Computed values

single gas-phase pair of neutral F and Sc atoms, different orbitals for different spins, lowest state found
functional: scalar-relativistic PBE0
remark: unlike r2SCAN's
net number of unpaired spins at a separation of 1 Å: 0.00

single gas-phase pair of neutral Fe and Ru atoms, different orbitals for different spins, lowest state found
functional: scalar-relativistic Hartree-Fock
remark: unlike r2SCAN's
net number of unpaired spins at a separation of 0.6 Å: 4
net number of unpaired spins at a separation of 1.2 Å: 2
net number of unpaired spins at a separation of 1.4 Å: 2
net number of unpaired spins at a separation of 1.5 Å: 4
net number of unpaired spins at a separation of 1.6 Å: 2
net number of unpaired spins at a separation of 1.8 Å: 2

an isolated pair of neutral V and Hf atoms, lowest electronic state found, spin-unrestricted
functional: scalar-relativistic MP2
remark: less sure, as one determinant describes the pair poorly; unlike r2SCAN's
net number of unpaired spins at a separation of 1.6 Å: 1

single gas-phase pair of neutral Cl and La atoms, different orbitals for different spins, lowest state found
functional: scalar-relativistic r2SCAN
net number of unpaired spins at a separation of 1.5 Å: 2
net number of unpaired spins at a separation of 1.6 Å: 2
net number of unpaired spins at a separation of 1.8 Å: 0.00
net number of unpaired spins at a separation of 2 Å: 2
net number of unpaired spins at a separation of 2.2 Å: 2

single gas-phase pair of neutral Mn and Ta atoms, different orbitals for different spins, lowest state found
functional: scalar-relativistic LDA
remark: unlike r2SCAN's
net number of unpaired spins at a separation of 0.4 Å: 2
net number of unpaired spins at a separation of 0.7 Å: 0.00

single gas-phase pair of neutral Co and Bi atoms, different orbitals for different spins, lowest state found
functional: scalar-relativistic PBE0
remark: unlike r2SCAN's
net number of unpaired spins at a separation of 1 Å: 0.00
net number of unpaired spins at a separation of 1.4 Å: 4
net number of unpaired spins at a separation of 1.6 Å: 2

Rb–Rb pair (neutral atoms, isolated), different orbitals for different spins, lowest state found
functional: scalar-relativistic r2SCAN
net number of unpaired spins at a separation of 1.3 Å: 4
net number of unpaired spins at a separation of 1.4 Å: 0.00
net number of unpaired spins at a separation of 1.5 Å: 0.00
net number of unpaired spins at a separation of 1.6 Å: 0.00
net number of unpaired spins at a separation of 1.8 Å: 0.00
net number of unpaired spins at a separation of 2 Å: 0.00

single gas-phase pair of neutral Zr and Sn atoms, different orbitals for different spins, lowest state found
functional: scalar-relativistic MP2
remark: unlike r2SCAN's
net number of unpaired spins at a separation of 2.2 Å: 0.00
net number of unpaired spins at a separation of 2.4 Å: 2

single gas-phase pair of neutral Ga and Kr atoms, different orbitals for different spins, lowest state found
functional: scalar-relativistic r2SCAN
net number of unpaired spins at a separation of 0.6 Å: 3
net number of unpaired spins at a separation of 0.7 Å: 1
net number of unpaired spins at a separation of 0.8 Å: 1
net number of unpaired spins at a separation of 0.9 Å: 1
net number of unpaired spins at a separation of 1 Å: 1
net number of unpaired spins at a separation of 1.1 Å: 1

single gas-phase pair of neutral Ti and Pt atoms, different orbitals for different spins, lowest state found
functional: scalar-relativistic r2SCAN
net number of unpaired spins at a separation of 1.3 Å: 2
net number of unpaired spins at a separation of 1.4 Å: 2
net number of unpaired spins at a separation of 1.5 Å: 2
net number of unpaired spins at a separation of 1.6 Å: 2
net number of unpaired spins at a separation of 1.8 Å: 2
net number of unpaired spins at a separation of 2 Å: 2

an isolated pair of neutral La and Lu atoms, lowest electronic state found, spin-unrestricted
functional: scalar-relativistic r2SCAN
net number of unpaired spins at a separation of 0.4 Å: 0.00
net number of unpaired spins at a separation of 0.45 Å: 0.00
net number of unpaired spins at a separation of 0.5 Å: 2
net number of unpaired spins at a separation of 0.8 Å: 2
net number of unpaired spins at a separation of 0.9 Å: 2
net number of unpaired spins at a separation of 1 Å: 2

single gas-phase pair of neutral Se and I atoms, different orbitals for different spins, lowest state found
functional: scalar-relativistic r2SCAN
net number of unpaired spins at a separation of 0.7 Å: 3
net number of unpaired spins at a separation of 0.8 Å: 1
net number of unpaired spins at a separation of 0.9 Å: 1
net number of unpaired spins at a separation of 1 Å: 1
net number of unpaired spins at a separation of 1.1 Å: 1
net number of unpaired spins at a separation of 1.2 Å: 1

an isolated pair of neutral S and Cr atoms, lowest electronic state found, spin-unrestricted
functional: scalar-relativistic r2SCAN
net number of unpaired spins at a separation of 0.5 Å: 2
net number of unpaired spins at a separation of 0.6 Å: 2
net number of unpaired spins at a separation of 0.7 Å: 2
net number of unpaired spins at a separation of 0.8 Å: 4
net number of unpaired spins at a separation of 0.9 Å: 4
net number of unpaired spins at a separation of 1 Å: 2

single gas-phase pair of neutral Sc and Y atoms, different orbitals for different spins, lowest state found
functional: scalar-relativistic LDA
remark: unlike r2SCAN's
net number of unpaired spins at a separation of 0.8 Å: 0.00
net number of unpaired spins at a separation of 1.6 Å: 0.00
net number of unpaired spins at a separation of 2.2 Å: 0.00

single gas-phase pair of neutral Cd and La atoms, different orbitals for different spins, lowest state found
functional: scalar-relativistic r2SCAN
net number of unpaired spins at a separation of 1.6 Å: 3
net number of unpaired spins at a separation of 1.8 Å: 3
net number of unpaired spins at a separation of 2 Å: 3
net number of unpaired spins at a separation of 2.2 Å: 3
net number of unpaired spins at a separation of 2.4 Å: 3
net number of unpaired spins at a separation of 2.6 Å: 3

single gas-phase pair of neutral Kr and Te atoms, different orbitals for different spins, lowest state found
functional: scalar-relativistic r2SCAN
net number of unpaired spins at a separation of 1.3 Å: 0.00
net number of unpaired spins at a separation of 1.4 Å: 0.00
net number of unpaired spins at a separation of 1.5 Å: 0.00
net number of unpaired spins at a separation of 1.6 Å: 0.00
net number of unpaired spins at a separation of 1.8 Å: 0.00
net number of unpaired spins at a separation of 2 Å: 0.00

single gas-phase pair of neutral Cu and Bi atoms, different orbitals for different spins, lowest state found
functional: scalar-relativistic ωB97M-V
remark: unlike r2SCAN's
net number of unpaired spins at a separation of 0.35 Å: 4
net number of unpaired spins at a separation of 1.1 Å: 0.00

single gas-phase pair of neutral K and Tc atoms, different orbitals for different spins, lowest state found
functional: scalar-relativistic r2SCAN
net number of unpaired spins at a separation of 1.2 Å: 2
net number of unpaired spins at a separation of 1.3 Å: 2
net number of unpaired spins at a separation of 1.4 Å: 2
net number of unpaired spins at a separation of 1.8 Å: 2
net number of unpaired spins at a separation of 2 Å: 4
net number of unpaired spins at a separation of 2.2 Å: 4

single gas-phase pair of neutral In and Hf atoms, different orbitals for different spins, lowest state found
functional: scalar-relativistic r2SCAN
remark: spin-contaminated, so the true ground state's may differ
net number of unpaired spins at a separation of 2 Å: 1
net number of unpaired spins at a separation of 2.2 Å: 1
net number of unpaired spins at a separation of 2.4 Å: 3
net number of unpaired spins at a separation of 2.6 Å: 3

single gas-phase pair of neutral Na and Tc atoms, different orbitals for different spins, lowest state found
functional: scalar-relativistic LDA
remark: unlike r2SCAN's
net number of unpaired spins at a separation of 0.2 Å: 2

an isolated pair of neutral V and Tc atoms, lowest electronic state found, spin-unrestricted
functional: scalar-relativistic ωB97M-V
remark: unlike r2SCAN's
net number of unpaired spins at a separation of 0.45 Å: 2
net number of unpaired spins at a separation of 0.5 Å: 2

single gas-phase pair of neutral K and Sn atoms, different orbitals for different spins, lowest state found
functional: scalar-relativistic r2SCAN
net number of unpaired spins at a separation of 2 Å: 1
net number of unpaired spins at a separation of 2.2 Å: 3
net number of unpaired spins at a separation of 2.4 Å: 3
net number of unpaired spins at a separation of 2.6 Å: 3
net number of unpaired spins at a separation of 2.8 Å: 3

single gas-phase pair of neutral Ga and Tc atoms, different orbitals for different spins, lowest state found
functional: scalar-relativistic r2SCAN
net number of unpaired spins at a separation of 0.7 Å: 0.00
net number of unpaired spins at a separation of 0.8 Å: 0.00
net number of unpaired spins at a separation of 0.9 Å: 0.00
net number of unpaired spins at a separation of 1 Å: 0.00
net number of unpaired spins at a separation of 1.1 Å: 0.00
net number of unpaired spins at a separation of 1.2 Å: 0.00

single gas-phase pair of neutral Mo and Hf atoms, different orbitals for different spins, lowest state found
functional: scalar-relativistic r2SCAN
net number of unpaired spins at a separation of 1.4 Å: 0.00
net number of unpaired spins at a separation of 1.5 Å: 0.00
net number of unpaired spins at a separation of 1.6 Å: 2
net number of unpaired spins at a separation of 1.8 Å: 2
net number of unpaired spins at a separation of 2 Å: 2

single gas-phase pair of neutral I and W atoms, different orbitals for different spins, lowest state found
functional: scalar-relativistic Hartree-Fock
remark: unlike r2SCAN's
net number of unpaired spins at a separation of 0.5 Å: 3
net number of unpaired spins at a separation of 0.9 Å: 3
net number of unpaired spins at a separation of 1 Å: 3
net number of unpaired spins at a separation of 1.1 Å: 3
net number of unpaired spins at a separation of 1.3 Å: 3
net number of unpaired spins at a separation of 1.4 Å: 5

single gas-phase pair of neutral Mg and Ti atoms, different orbitals for different spins, lowest state found
functional: scalar-relativistic r2SCAN
remark: spin-contaminated, so the true ground state's may differ
net number of unpaired spins at a separation of 1.3 Å: 4
net number of unpaired spins at a separation of 1.4 Å: 4
net number of unpaired spins at a separation of 1.8 Å: 4

single gas-phase pair of neutral He and Mn atoms, different orbitals for different spins, lowest state found
functional: scalar-relativistic ωB97M-V
remark: unlike r2SCAN's
net number of unpaired spins at a separation of 1.2 Å: 3

single gas-phase pair of neutral Sr and Ru atoms, different orbitals for different spins, lowest state found
functional: scalar-relativistic Hartree-Fock
remark: the basis may hold a barely bound electron too tightly; unlike r2SCAN's
net number of unpaired spins at a separation of 0.4 Å: 2

an isolated pair of neutral Sc and Sb atoms, lowest electronic state found, spin-unrestricted
functional: scalar-relativistic r2SCAN
net number of unpaired spins at a separation of 0.25 Å: 2
net number of unpaired spins at a separation of 0.3 Å: 2
net number of unpaired spins at a separation of 0.35 Å: 2
net number of unpaired spins at a separation of 0.4 Å: 0.00
net number of unpaired spins at a separation of 0.45 Å: 0.00
net number of unpaired spins at a separation of 0.5 Å: 2

single gas-phase pair of neutral I and Bi atoms, different orbitals for different spins, lowest state found
functional: scalar-relativistic r2SCAN
net number of unpaired spins at a separation of 1.6 Å: 2
net number of unpaired spins at a separation of 1.8 Å: 2
net number of unpaired spins at a separation of 2 Å: 2
net number of unpaired spins at a separation of 2.2 Å: 2
net number of unpaired spins at a separation of 2.4 Å: 2
net number of unpaired spins at a separation of 2.6 Å: 2

an isolated pair of neutral Sc and Ag atoms, lowest electronic state found, spin-unrestricted
functional: scalar-relativistic Hartree-Fock
remark: unlike r2SCAN's
net number of unpaired spins at a separation of 0.45 Å: 2
net number of unpaired spins at a separation of 0.5 Å: 4
net number of unpaired spins at a separation of 0.6 Å: 4

an isolated pair of neutral Ga and Hg atoms, lowest electronic state found, spin-unrestricted
functional: scalar-relativistic LDA
remark: unlike r2SCAN's
net number of unpaired spins at a separation of 0.35 Å: 1
net number of unpaired spins at a separation of 1.2 Å: 1